| compound | symmetry | system | functional | remark | result |
|---|---|---|---|---|---|
| α-AlF3(01-12) with one extra AlF3 formula unit | - | reaction Al(SCH3)* + F* + CH3SH(g) → Al(SCH3)2* + HF(g) at the added Al atom (originally bonded to 5 F), 1.92 nm² slab cell | HSE06-D3(BJ)//r2SCAN+rVV10 | not checked against measurements | reaction energy of the ligand's uptake 0.33 eV |
| 6-atom copper cluster adsorbed on the (2×1)-reconstructed Si(100) surface passivated by one NH2 and one H per dimer, with all NH2 aligned on one side of the row | - | lowest-energy isomer identified, without surface reaction | r2SCAN+rVV10 | this method missed its lab check; an atom lies within the surface; a larger cell may hold a lower, longer shape; rests on an intact structure that is metastable against reacting with the surface | formation energy per atom with respect to bulk metal 1.12 eV; binding energy per atom relative to free atoms (positive = bound) 3.01 eV; dissociation energy into adsorbed 4-atom and 2-atom clusters 1.10 eV; dissociation energy into adsorbed 3-atom and 3-atom clusters 0.77 eV |
| MoO2Cl2 adsorbed on the fluorinated wurtzite ZnO(10-10) surface with a surface F density of 11.9 nm⁻² | - | coverage 0.75 per nm², reacted: split into MoO2Cl (on F, O and Zn) and Cl (on Zn), 1 Mo-Cl bond opened | HSE06-D3//r2SCAN+rVV10 | not checked against measurements; the surface is metastable, as it has a lower form; other products may be lower | adsorption energy of the reacted state relative to the gas-phase molecule (negative if exothermic) -1.57 eV |
| B3 aluminum phosphide | - | Ge_{Al} defect, defect charge of +1 | DFT (r2SCAN) | - | onsite force constant Φ_ii of the germanium atom along any direction 13.2 eV/Å² |
| CH2CNHCH(a) → CH2CNHC(a) + H(a) on CoSi(100)-Co/Si | - | - | harmonic transition-state theory on r2SCAN+rVV10//rev-vdW-DF2 | the same calculation in rev-vdW-DF2 missed its lab check on barriers; the slab's lower magnetic state isn't used | decadic logarithm of the forward rate coefficient in s⁻¹ at 200 °C 5.7; decadic logarithm of the forward rate coefficient in s⁻¹ at 300 °C 7.0; decadic logarithm of the forward rate coefficient in s⁻¹ at 400 °C 7.9; log10 of the reverse rate constant in s⁻¹ at 300 °C, per site at unit coverages 11.2 |
| previously adsorbate-free (110) face of rutile-structure TiO2 loaded with 0.9 HCl per square nanometer | - | 1.15 nm² slab cell | r2SCAN+rVV10 | sensitive to the slab's thickness | N_broken (back bonds, per cell) 0.0 |
| YSi (yttrium monosilicide) | #63 | Si_{Y} defect, minimum-energy arrangement from the configurations searched | DFT (r2SCAN) | - | ΔV_rel, 96-site supercell -1.4 Å3; Bader charge of the Si antisite atom -0.69 e |
| CCCHCCO_ads on copper (111) | - | - | optB88-vdW//rev-vdW-DF2 | the same calculation in rev-vdW-DF2 missed its lab check | formation energy relative to CH4(g), H2O(g) and H2(g) 9.13 eV |
| hafnon (hafnium silicate) | - | V_{O} defect, μ_tot(q = -1) = 1 μB, μ_tot(q = -2) = 0 μB | HISS | one charge is never the lowest (negative U); the spin is unsure; this method missed its lab check | trap level E_t − E_v (-/2-) 7.09 eV; trap depth E_c − E_t (-/2-) 1.12 eV |
| polar orthorhombic (Pca21) ZrO2 with Ce on 12.5% of the cation sites, with the dopants filling adjacent cation planes in turn, normal to the polar phase's c axis | - | stress-free, Zr28Ce4O64 cell, single domain, axis 1 the long one and 3 along the polarization as counted from fluorite | hybrid DFT (HSE06) | not checked against measurements | piezoelectric charge coefficient (d33) -1.5 pm/V; piezoelectric charge coefficient (d31) -3.9 pm/V; piezoelectric charge coefficient (d32) -3.1 pm/V; piezoelectric charge coefficient (d15) -3.4 pm/V; piezoelectric charge coefficient (d24) 7.6 pm/V; d33,f piezo coefficient of a clamped thin film (c-axis direction) -3.58 pm/V |
| Ag (silver) | #225 | free-standing (111) slab, 1.9 nm thick,, [10-1] transport, 8 ML slab, 300 K | DFT (r2SCAN) | not checked against measurements | width-normalised ballistic conductance for a chemical potential shift of -0.2 eV 21.6 G₀/nm; width-normalised ballistic conductance for a chemical potential shift of -0.1 eV 21.8 G₀/nm; width-normalised ballistic conductance for a chemical potential shift of +0.1 eV 22.3 G₀/nm; width-normalised ballistic conductance for a chemical potential shift of +0.2 eV 22.6 G₀/nm |
| polar orthorhombic (Pca21) Hf0.5Zr0.5O2 with Yb on 12.5% of the cation sites and compensating vacancies on 3.12% of the O sites | - | stress-free, one quasi-random Hf14Zr14Yb4O62 cell, single domain, axis 1 the long one and 3 along the polarization as counted from fluorite | DFT (r2SCAN) | not checked against measurements; functionals disagree widely | e33 piezoelectric coefficient -0.49 C m⁻² |
| MgO (magnesium oxide) | #225 | shear plane (110), shear direction [1-10], remaining stresses zero | DFT (r2SCAN) | past the first instability in r2SCAN | lowest phonon frequency at 17.5% shear strain (small-supercell wavevectors, translational modes excluded, negative if imaginary) -4.28 THz; lowest phonon frequency at 21% shear strain (small-supercell wavevectors, translational modes excluded, negative if imaginary) -5.66 THz |
| the reaction Al(CH3)2Br* → Al(CH3)2* + Br* on Al-terminated γ-TiAl(110) | - | - | r2SCAN+rVV10//rev-vdW-DF2 | the same calculation in rev-vdW-DF2 missed its lab check; the slab's lower magnetic state isn't used; the top lies below the separated reactants or products | activation barrier relative to the adsorbed reactant 0.12 eV; E_TS − E(gas-phase reactant) -1.39 eV |
| tellurium-doped P6₃mc GaN with 1.39% substitution on the nitrogen sublattice (6.1×10²⁰ dopant atoms/cm³) | - | regularly spaced neutral dopants, constrained to the pristine r2SCAN cell, no SO coupling | DFT (r2SCAN) | not checked against measurements | band velocity at E_F normalised to the undoped value after correction for band folding by the dopant array 0.99; spectral weight retained by the unfolded band at E_F 94 %; site-projected band weight on Te (Fermi surface) 0.5 %; replaced-atom character of the undoped band at the Fermi surface 0.9 % |
| F_i in a-Ga-Zn-O (Ga:Zn = 1:1) | - | net charge -1, threefold-coordinated fluoride, F–Zn distances 1.97, 2.08, 2.25 Å | DFT (r2SCAN) | a learned potential made the glass | highest defect-mode frequency in the harmonic, fixed-host approximation 437 cm⁻¹; Bader charge on that F atom -0.80 e |
| gas-phase dissociative electron attachment e⁻ + tBuNHNH2 → (CH3)3CNNH2 + H⁻ | - | parent molecule: tert-butylhydrazine | PBE0-D3(BJ)//ωB97X-D3(BJ) | not checked against measurements | 0 K thermochemical threshold energy 2.62 eV |
| Nb (niobium) | #229 | free-standing [100] nanowire (d = 0.79 nm), 9 atoms per unit cell | RPBE on rescaled r2SCAN geometries | not checked against measurements | energy ΔE above the bulk crystalline phase (T = 0 K) 1.235 eV/atom; surface excess energy based on nominal area at 0 K 2.12 J/m^2 |
| amorphous oxide with a metal composition of In:Ga:Zn = 3:1:2 | - | O atom (neighbours Zn at 1.92 Å (which has 4 O), Zn at 2.08 Å (4 O), In at 2.17 Å (6 O), In at 2.24 Å (5 O); 1.94 Å from the defect) at an O vacancy (charge +2; the missing O was bonded to 2 In and 1 Zn; nearest metals Zn at 2.0 Å, In at 2.3 Å, In at 2.6 Å, Ga at 3.2 Å and Zn at 3.3 Å) | r2SCAN with a full core hole | such values missed their lab check; a learned potential made the glass | shift in the O K-edge absorption threshold with respect to the same atom without the defect 0.55 eV; O K-edge absorption centroid shift relative to the same atom without the defect -0.13 eV |
| amorphous Al2O3 with 7.2×10¹⁴ OH/cm² | - | MoO2Cl2 adsorbed on a full inhibitor layer of (diethylamino)trimethylsilane (bound by SiMe3(NEt2) + H* → SiC3H9* + C4H11N; 2.7 per nm²), less one molecule per cell,, in-plane cell area 1.11 nm² | r2SCAN+rVV10 | one patch of a glass that a learned potential made; the slab has a lower form | minimum Mo(molecule)–O(surface) distance 2.24 Å; minimum O(molecule)–Al(surface) distance 2.00 Å; precursor Mo height above the top non-hydrogen atom of the undisturbed layer -1.5 Å; net Bader charge on the adsorbed molecule -0.22 e |
| clean RuAl(110) surface | - | surface Ru atom (bonded to 6 Al and 4 Ru, and to Cl of the adsorbate; level with the adsorbate-free surface's top heavy atom) beside intact adsorbed WOCl4, adsorbate coverage of 1.00 per nm² | r2SCAN ΔSCF on r2SCAN+rVV10 geometries | its lab check passed, but had no case like this; at best metastable, as a reacted form is lower | binding energy offset of the ruthenium 3d5/2 photoemission peak from the substrate's own peak -0.11 eV; initial-state contribution to the substrate-referenced ruthenium 3d5/2 binding-energy shift -0.02 eV; Ru 3d5/2 XPS shift due to final-state effects, measured from the substrate's own peak -0.09 eV |
| an interstitial O2 molecule in amorphous In2O3 | - | at a site beside a void where it rests at charge 0 as a triplet O2 molecule, with O bonded to In at 2.50 Å, and O bonded to no metal | hybrid DFT (HSE06) | a learned potential made the glass; not checked against measurements, and a related check on crystals missed; one site in one model; includes a lasting rearrangement of the glass | effective correlation energy U_eff 0.92 eV |
| binding of C3H5NO2S²⁻ to [Cu(H2O)4]⁺ in water to give [Cu(C3H5NO2S)(H2O)]⁻ and 3 H2O | - | ligand, in any protonation state: L-cysteinate | r2SCAN-D4/SMD//B3LYP-D4 with no outer waters | the same calculation in ωB97M-V/SMD missed its lab check; the method's mean absolute error on like measurements is 8.8 log units | log10 of the complex formation constant at 25 °C 26.5 |
| gaseous NbBr | - | name: niobium monobromide | binary-encounter-Bethe (BEB) theory on Hartree-Fock orbitals with an ωB97M-V threshold | not checked against measurements; Hartree-Fock's electronic state may differ from DFT's | σ_ion (total, electron impact, 8 eV) 0.160 Å²; σ_ion (total, electron impact, 10 eV) 0.706 Å²; σ_ion (total, electron impact, 12 eV) 1.76 Å²; σ_ion (total, electron impact, 15 eV) 3.81 Å²; σ_ion (total, electron impact, 20 eV) 6.30 Å²; σ_ion (total, electron impact, 30 eV) 8.82 Å² |
| palladium cluster containing 5 atoms on alpha-cristobalite SiO2(101), single silanol density 4.9 per nm² | - | lowest-energy isomer identified, without surface reaction | r2SCAN+rVV10 | this method missed its lab check; may include a change of the surface itself; the program warned about an electronic state; this method wrongly makes the bulk metal magnetic | formation energy per atom with respect to bulk metal 2.04 eV |
| Ir(PF3)2⁺ + PF3⁻ channel in the electron-impact ion-pair dissociation of gas-phase Ir(PF3)3 | - | - | B2GP-PLYP-D3(BJ)//ωB97X-D3(BJ) | not checked against measurements | 0 K thermochemical threshold energy 9.88 eV |
| a parallel bilayer of MoS2 in AbA BcB stacking | - | at +2% biaxial strain, sites lettered from the bottom, anions in capitals | HSE06 on r2SCAN+rVV10 geometries | not checked against measurements | computed band gap 1.22 eV |
| water attack on the SiN_x model cluster SiF3-NHSiH3 in the aqueous phase with rupture of the Si–N bond | - | pure water, 3 explicit water molecules added, via the associative pathway | ωB97M-V/C-PCM//B3LYP-D4 | this method missed its lab check; ωB97M-V's Si-N barriers are far below those from measured etch rates | free energy of activation ΔG_act (25 °C, max. rise from reactants or any prior minimum) 31.2 kJ mol⁻¹; log10 k (Eyring, per bond, k in s⁻¹, 25 °C, pure water) 7.3 |
| a-Si3N4 surface model with 4.3 NH2 sites and 4.3 NH sites per nm² | - | etch step (*N)3Si(NH2) + HF(g) → (*N)2SiF(NH2) + *NH (HF breaking the Si-N back bond), scission of the 1.77 Å bond at the Si with starting Si-N bonds of 1.72, 1.75, 1.77 and 1.77 Å, in-plane cell area 1.16 nm² | r2SCAN+rVV10 | one patch of a glass that a learned potential made; one site of one small amorphous model; the saddle covers only a later part of the step; the surface is metastable, as it has a lower form | ZPE correction to the activation energy from the adsorbed state 0.03 eV; ZPE correction to the transition-state energy relative to the separated reactants 0.12 eV |
| phosphosilicate glass (P/Si molar ratio 0.125, simulated as Si32P4O74) | - | one He atom, guest in the most stable position of one cell, its centre 3.04 Å from the nearest atom of the empty glass, nearest guest–host pair He–O at 3.05 Å | r2SCAN+rVV10 | not checked against measurements; the glass is a bond-switching model | E_sol (vs. free gas, < 0 if bound) -0.04 eV; E_sol(with ZPE) − E_sol(without ZPE) 0.01 eV |
| 4-atom Ta nucleus on a Ru(0001) substrate | - | lowest-energy 3D or upright configuration | r2SCAN+rVV10 | - | smallest Ta-Ta separation within the cluster 2.55 Å; minimum distance to surface Ru atoms 2.52 Å; cluster charge by Bader (QTAIM) partitioning 2.11 e; net spin magnetization of the cluster by Hirshfeld partitioning 1.1 Bohr magnetons; cluster/support interaction energy with the isolated cluster kept at its adsorbed geometry (positive for attraction) 15.70 eV |
| amorphous In-Ga-Zn oxide (In:Ga:Zn = 4:1:1) | - | O atom (bonded to 3 In; to 4 In without the defect; 3.33 Å from the defect) at an O vacancy holding one H (charge +1; as H on metal; the missing O was bonded to 4 In; nearest metals In at 2.0 Å, In at 2.3 Å, In at 2.6 Å, In at 2.6 Å and In at 3.5 Å) | DFT (r2SCAN) | such values missed their lab check; a learned potential made the glass | ¹⁷O quadrupolar coupling constant C_Q -1.66 MHz; asymmetry parameter of the nuclear quadrupole interaction 0.60 |